Simulation summary

Within DFT (PBEsol), a single W adatom at a close-packed step of Ta(110) (remark: the same calculation in r2SCAN+rVV10 missed its lab check on metal adatoms) is found to have an adsorption energy at the base of the step, with respect to an isolated atom (negative means binding) of -8.283 eV. the bottom Mo(110) / wurtzite Al0.67Sc0.33N (0001) / top W(110) capacitor at short circuit (8 cation planes thick, ordered alloy with zigzag chains of the rarer cation, bcc Mo and bcc W strained to fit the film, abrupt single-domain model) was studied in r²SCAN+rVV10 (remark: not checked against measurements), where its difference in average electron barrier height of the two interfaces (polarization up minus down) equals 0.11 eV, its ΔE (P_up state minus P_down state) equals -0.21 J m⁻² and its V_top for equally stable P↑ and P↓ states (first order) equals 0.10 V. Within RPBE, a solute Ta atom at the [001] symmetric tilt CSL boundary Σ17(410) in fcc Cu (1 solute atom per 0.79 nm²) (remark: only its sign in r2SCAN was checked against measurements) is found to have a free-surface minus interface segregation energy per solute atom (Rice-Wang, negative = embrittling), with the most stable site on either fracture surface of 0.41 eV. Within ωB97M-V/SMD//B3LYP-D4, Ge–Si bond cleavage in Ge(SiH3)(OH)F-SiH3 (a cluster model of SiGe) by F⁻ in aqueous solution (3 additional explicit water molecules, 1 M etchant, associative mechanism) (remark: this method missed its lab check; the change with temperature is unreliable; B3LYP-D4 and ωB97M-V disagree, so the saddle may be misplaced; ωB97M-V's barriers for Ge and SiGe are far above those from measured etch rates) is found to have a Gibbs free energy barrier at 80 °C (largest rise from the reactants or any preceding minimum) of 137.0 kJ/mol and a log10 of the reaction rate per bond in 1/s from the Eyring equation at 80 °C with 1 M etchant of -7.4. Within harmonic transition-state theory on optB88-vdW//rev-vdW-DF2, the dissociation of adsorbed SiH2I2 into adsorbed SiHI2 and adsorbed H on the Si-terminated (011) surface of MnP-type RhSi (b < a < c setting) precovered with 10.1 F per nm² (supercell area of 1.58 nm²) (remark: the same calculation in rev-vdW-DF2 missed its lab check on clean surfaces' barriers; the layer has a lower arrangement that the search missed; the barrier may be too high, as the path starts above the reactants' lowest state; the surface itself rearranges; counts from the reactant's rearranged layer; the top may be too high, as its layer is in a higher form than the reactant's; may include a further rebuilding of the surface) is found to have a log10(s_r) at 300 °C, with s_r the reactive sticking coefficient without blocking by the layer of -10.6. A Ga atom (bonded to 5 O; 3.92 Å from the defect) at an O vacancy holding one H (charge -1; as H on metal; the missing O was bonded to 1 In and 2 Ga; nearest metals Ga at 1.4 Å, Ga at 1.6 Å, In at 2.4 Å, Ga at 2.8 Å and Ga at 3.4 Å) in amorphous indium-gallium oxide (1:5 In:Ga) was studied in HSE06 on r²SCAN geometries (remark: such values missed their lab check; a learned potential made the glass; metals trap two of the electrons, and in HSE06 such forms are almost never as stable as charge +1; the sign means little, as η is near 1), where its quadrupole interaction constant C_Q of the ⁷¹Ga nucleus equals -10.9 MHz. Within hybrid DFT (HSE06), the complex formed by a magnesium-for-silicon substitution and a carbon-for-silicon substitution in β-trisilicon tetranitride in P6_3/m (charge -1, spin 1/2, about C1 symmetry, nucleus: Si with 4 N at 1.68 to 1.75 Å, 3.25 Å from the atom with the most spin) (remark: the isotropic part lacks core polarization) is found to have an eigenvalue of A(²⁹Si) closest to zero of 11.2 MHz, a middle principal silicon-29 HFC value by magnitude of 12.8 MHz and a largest-magnitude principal value of the ²⁹Si hyperfine tensor of 13.6 MHz. CH3OH* → CH3* + OH* on CO-precovered Ru(0001) (5.9 CO/nm²) (supercell area of 1.02 nm²) was studied in optB88-vdW//rev-vdW-DF2 (remark: not checked against measurements), where its reaction energy at infinite separation of the adsorbed species equals -0.61 eV. An O atom (bonded to C and Ti, and to Si of the surface; one of 2 alike) of intact adsorbed Ti(OiPr)4 on pristine (010) facet of Pnma NiSi (smallest lattice constant b) (at a coverage of 0.44/nm²) was studied in PBEsol ΔSCF on r²SCAN+rVV10 geometries (remark: not checked against measurements; the thin slab distorts; the surface is metastable, as it has a lower form; partly dissociated, with a bond stretched by over 18%), where its core-level O 1s binding-energy shift (relative to O bonded to C and Ti in gaseous Ti(OiPr)4, after adding the adsorbate-free surface's work function) equals 0.62 eV. The complex formed by a scandium-for-gallium substitution and a manganese-for-gallium substitution in wurtzite gallium mononitride (-1 charge state, S = 5/2, symmetry close to Cs) was studied in hybrid DFT (HSE06), where its total gallium spin population equals 0.11 electrons, its total manganese spin population equals 4.55 electrons, its total nitrogen spin population equals 0.32 electrons and its total scandium spin population equals 0.02 electrons. the product adduct in the gas-phase ligand-exchange reaction of RhF6 with Ga(CH3)3 to give Rh(CH3)F5 and Ga(CH3)2F (on the quartet potential energy surface) was studied in ωB97X-D3(BJ), where its net spin population on the first reactant fragment equals 2.09. gaseous MoCl3(NEt2) (name: trichloro(diethylamido)molybdenum) was studied in binary-encounter-Bethe (BEB) theory on G0W0 levels//ωB97X-D3(BJ) (remark: not checked against measurements), where its Maxwellian electron-impact ionization rate coefficient at T_e = 2 eV equals 8e-16 m³/s, its Maxwellian electron-impact ionization rate coefficient at T_e = 3 eV equals 6.4e-15 m³/s, its Maxwellian electron-impact ionization rate coefficient at T_e = 5 eV equals 4.1e-14 m³/s and its Maxwellian electron-impact ionization rate coefficient at T_e = 10 eV equals 2.1e-13 m³/s. Within ωB97M-V/SMD//B3LYP-D4, NH2OH + SiH2(OH)(SiH3) → SiH2(OH)(ONH2) + SiH4 (in water) (purely implicit solvation in pure water, undissociated molecules at 1 M) (remark: checked against only a few measurements) is found to have a G(products) − G(reactants) at 25 °C of -108.1 kJ/mol and an electronic energy change of the reaction of -106.5 kJ/mol. the silylation channel of the gas-phase HfI4 + Si2Cl6 reaction leading to Hf(SiCl3)I3 + SiCl3I was studied in ωB97X-D3(BJ), where its activation entropy ΔS‡ at 298 K and 1 bar for the singlet pathway from isolated reactants equals -194.8 J/(mol K) and its ZPE contribution to ΔH‡ relative to the separated reactants on the singlet surface equals 1.5 kJ/mol. Fe on Ge's site in rutile GeO2 in P42/mnm (with the pure elements as reservoirs) was studied in hybrid DFT (HSE06) (remark: a hybrid suits this metal reservoir poorly; not checked against measurements), where its E_form (E_F at midgap) equals 1.07 eV, its stable charge state q at midgap E_F equals -1 e, its charge-state +1 formation energy (E_F at the VB maximum) equals 1.48 eV, its charge-state 0 formation energy (E_F at the VB maximum) equals 1.70 eV and its charge-state -1 formation energy (E_F at the VB maximum) equals 2.96 eV. Within r²SCAN ΔSCF, the complex formed by a titanium-for-zirconium substitution and a strontium-for-zirconium substitution in m-zirconium oxide (charge -2, atom: Sr with 7 O at 2.29 to 2.51 Å, part of the defect) (remark: such values missed their lab check, which had only other elements) is found to have a Sr 3d core-level shift with respect to Sr_Zr in the -2 charge state of 0.35 eV, an initial-state Sr 3d binding-energy shift with respect to the Sr_Zr defect with charge -2 of 0.34 eV and a final-state screening term in ΔE_B(Sr 3d) relative to Sr_Zr(q = -2) of 0.01 eV.